rhombohedral Y2TeH4 (R-3m)
functional: MACE-MPA-0 (machine-learned potential)
softest optical mode frequency at q = 0 (negative if unstable): 97.65 cm-1

cubic Be4Se3O (P-43m), [110] axis strained uniaxially by -2%
functional: N12
softest optical mode frequency at q = 0 (negative if unstable): 149.8 cm-1
mean clamped-ion dielectric constant: 5.921
long-wavelength refractive index n∞ averaged over polarisation directions: 2.433

rhombohedral MgRh5 (R32), external pressure of 6 GPa
functional: r²SCAN
softest optical mode frequency at q = 0 (negative if unstable): 115.3 cm-1

rhombohedral CdZn2In2O6 (R3m)
functional: PBEsol
softest optical mode frequency at q = 0 (negative if unstable): 41.51 cm-1

rhombohedral cadmium hafnate (CdHfO3) (R-3), biaxially strained by +1.6% in the (10-10) plane
functional: PET-OMAD-S (machine-learned potential)
softest optical mode frequency at q = 0 (negative if unstable): 93.82 cm-1

hexagonal Te2Se (P63mc), [1-100] axis strained uniaxially by +3%
functional: LDA
softest optical mode frequency at q = 0 (negative if unstable): 26.94 cm-1

hexagonal PtZnGa (P-62m)
functional: PET-OMat-S (machine-learned potential)
softest optical mode frequency at q = 0 (negative if unstable): 72.83 cm-1

orthorhombic W2Ni (Cmmm), constrained to the W2Mo lattice
functional: r²SCAN
softest optical mode frequency at q = 0 (negative if unstable): -75.87 cm-1

monoclinic NbPt (P2/m)
functional: r²SCAN
softest optical mode frequency at q = 0 (negative if unstable): 85.60 cm-1

orthorhombic HfSnO4 (Cmmm)
functional: PET-OMAD-S (machine-learned potential)
softest optical mode frequency at q = 0 (negative if unstable): 46.67 cm-1

rhombohedral Sn2Si2Ge (R3m)
functional: PBEsol
softest optical mode frequency at q = 0 (negative if unstable): 35.08 cm-1

cubic BaSrCoNiO6 (F-43m)
functional: r²SCAN
remark: doubtful
softest optical mode frequency at q = 0 (negative if unstable): 99.96 cm-1

trigonal TiPt2S2Se4 (P3m1)
functional: r2SCAN+D3(BJ)
softest optical mode frequency at q = 0 (negative if unstable): 21.63 cm-1

rhombohedral H6O2ICl (R3m), biaxially strained by -1% in the (0001) plane
functional: HSE06+D3
softest optical mode frequency at q = 0 (negative if unstable): 56.70 cm-1

rhombohedral Ba2SrH3O3Br3 (R3)
functional: r²SCAN
softest optical mode frequency at q = 0 (negative if unstable): 41.65 cm-1
mean clamped-ion dielectric constant: 3.028
long-wavelength refractive index n∞ averaged over polarisation directions: 1.740
linear birefringence (e-ray index minus o-ray index): -0.044

orthorhombic MgSc2In (Pmmm)
functional: MACE-MPA-0 (machine-learned potential)
softest optical mode frequency at q = 0 (negative if unstable): 105.1 cm-1